First-principles data

With HSE06 on r²SCAN geometries, we obtain for an In atom (with a share of the trapped electrons; neighbours O at 2.17, 2.28, 2.29 and 2.44 Å; H at 2.02 Å; nearest metal In at 2.80 Å; 2.02 Å from the defect) at an O vacancy with one H 3.6 Å away (charge -1; as H on metal; the missing O was bonded to 2 In and 2 Zn; the metals nearest to the vacant site are In at 1.8 Å, In at 2.1 Å, Zn at 2.3 Å, Zn at 2.4 Å and In at 3.5 Å) in amorphous InGaZnO_x (In/Ga/Zn molar ratio 1/1/4) (remark: such values missed their lab check, which had only other elements; a learned potential made the glass; it may ionize in a larger cell; metals trap two of the electrons, and in HSE06 such forms are almost never as stable as charge +1) a ¹¹⁵In NQCC (C_Q) of -190 MHz and a quadrupolar asymmetry of 0.74.
Calculations on an In atom (neighbours O at 2.04, 2.09, 2.12 and 2.12 Å; nearest metal In at 3.10 Å; 3.42 Å from the defect) at interstitial H (charge +1; as a hydroxyl; nearest metals In at 2.6 Å, In at 2.6 Å, In at 2.6 Å, In at 2.7 Å and In at 2.8 Å) in a-In2O3 with HSE06 on r²SCAN geometries (remark: such values missed their lab check, which had only other elements; a learned potential made the glass) yield a ¹¹⁵In NQCC (C_Q) of 232 MHz and a quadrupolar asymmetry of 0.24.
Calculations on an In atom (bonded to 6 O at 2.04 to 2.47 Å) in amorphous indium-gallium oxide (2:1 In:Ga) (defect-free, quenched sample 6) with r²SCAN (remark: such values missed their lab check, which had only other elements; a learned potential made the glass) yield a ¹¹⁵In NQCC (C_Q) of 415 MHz and a quadrupolar asymmetry of 0.68.
With r²SCAN, we obtain for an In atom (with a share of the trapped electrons; neighbours O at 2.04, 2.29, 2.41 and 2.55 Å; nearest metal In at 2.98 Å; 2.51 Å from the defect) at interstitial H (charge -1; as a hydroxyl; nearest metals In at 2.5 Å, In at 2.6 Å, In at 2.7 Å, In at 2.7 Å and In at 3.0 Å) in amorphous In-Ga-Zn oxide (In:Ga:Zn = 10:1:1) (remark: such values missed their lab check, which had only other elements; a learned potential made the glass; it may ionize in a larger cell; metals trap two of the electrons, and in HSE06 such forms are almost never as stable as charge +1; includes a lasting rearrangement of the glass) a ¹¹⁵In NQCC (C_Q) of -517 MHz and a quadrupolar asymmetry of 0.21.
With HSE06 on r²SCAN geometries, we obtain for an In atom (bonded to 6 O at 2.05 to 2.28 Å) in amorphous indium-zinc oxide (2:1 In:Zn) (defect-free, quenched sample 6) (remark: such values missed their lab check, which had only other elements; a learned potential made the glass) a ¹¹⁵In NQCC (C_Q) of -257 MHz.
With HSE06 on r²SCAN geometries, we obtain for an In atom (bonded to 4 O and 1 H; to 5 O without the defect; 1.77 Å from the defect) at interstitial H (charge -1; as H on metal; nearest metals Ga at 1.7 Å, In at 1.8 Å, Zn at 3.0 Å, In at 3.0 Å and Zn at 3.1 Å) in amorphous InGaZnO_x (In/Ga/Zn molar ratio 2/1/2) (remark: such values missed their lab check, which had only other elements; a learned potential made the glass; usually not the lowest form at this charge; includes a lasting rearrangement of the glass) a ¹¹⁵In NQCC (C_Q) of 321 MHz.
Calculations on an In atom (bonded to 6 O; 3.52 Å from the defect) at an O vacancy holding one H (charge -1; as H on metal; the missing O was bonded to 3 Ga; nearest metals Ga at 2.0 Å, Ga at 2.2 Å, Ga at 2.2 Å, Ga at 3.4 Å and In at 3.5 Å) in amorphous In-Ga oxide (In:Ga = 1:5) with r²SCAN (remark: such values missed their lab check, which had only other elements; a learned potential made the glass; it may ionize in a larger cell; metals trap two of the electrons, and in HSE06 such forms are almost never as stable as charge +1) yield a ¹¹⁵In NQCC (C_Q) of 141 MHz and a quadrupolar asymmetry of 0.36.
With r²SCAN, we obtain for an In atom (bonded to 6 O at 2.07 to 2.50 Å) in amorphous InGaZnO_x (In/Ga/Zn molar ratio 3/2/1) (defect-free, quenched sample 6) (remark: such values missed their lab check, which had only other elements; a learned potential made the glass) a ¹¹⁵In NQCC (C_Q) of -254 MHz and a quadrupolar asymmetry of 0.55.